First-principles data

DFT-HSE06 gives a Hf atom (bonded to 7 O at 2.04 to 2.23 Å; 6.3 Å into the orthorhombic HfO2 from the interface) in a stack of orthorhombic HfO2(100) on amorphous SiO2 (remark: one small model of the interface) a Hf IAO charge (ground state) of 1.55 e. DFT-HSE06 predicts that a Hf atom (bonded to 6 O at 1.99 to 2.71 Å; 2.2 Å from the defect's centre; 0.7 Å into the amorphous HfO2 from the interface) at an O vacancy (charge +2; 0.3 Å into the amorphous Al2O3 from the interface) in a stack of amorphous HfO2 on amorphous Al2O3 (remark: one small model of the interface; includes a wider rearrangement of the stack; atoms move off their sites; the defect has rebonded away from its first site) has a Hf IAO charge (ground state) of 1.66 e.